Computed values

According to r2SCAN+rVV10, an unsupported 7-cation-layer Hf0.5Zr0.5O2 (112) slab cleaved from the tetragonal P42/nmc phase (indexed on a 3.6 × 3.6 × 5.2 Å cell, Hf and Zr in alternate planes, bare) (remark: not checked against measurements; the film left that phase as it relaxed, and what it became depends on the search) has a mean cation Bader charge in cation layer 1 (counted from the surface, mean of both faces) of 2.60 e, a mean cation Bader charge in cation layer 2 (counted from the surface, mean of both faces) of 2.64 e, a mean cation Bader charge in cation layer 3 (counted from the surface, mean of both faces) of 2.67 e and a mean cation Bader charge in cation layer 4 (counted from the surface, mean of both faces) of 2.67 e.

According to r2SCAN+rVV10, a freestanding (100)-oriented HfO2 thin film 2 cation layers thick, cut from the ferroelectric orthorhombic Pca2_1 phase (polar axis c, in-plane lattice relaxed, with areas as cut, bare) (remark: not checked against measurements; the film left that phase as it relaxed, and what it became depends on the search) has a mean cation Bader charge in cation layer 1 (counted from the surface, mean of both faces) of 2.58 e.

At the r2SCAN+rVV10 level, a free-standing (111) film of 5 cation layers cut from cubic P-43m ZrO2 (with 4 H2O taken up on each face per 45 Å² cell) (remark: not checked against measurements; the film left that phase as it relaxed, and what it became depends on the search; some molecules are loosely bound and turn easily; sensitive to the arrangement of H) shows a mean cation Bader charge in cation layer 1 (counted from the face with the higher vacuum level) of 2.69 e, a mean cation Bader charge in cation layer 2 (counted from the face with the higher vacuum level) of 2.69 e, a mean cation Bader charge in cation layer 3 (counted from the face with the higher vacuum level) of 2.69 e, a mean cation Bader charge in cation layer 4 (counted from the face with the higher vacuum level) of 2.69 e and a mean cation Bader charge in cation layer 5 (counted from the face with the higher vacuum level) of 2.69 e.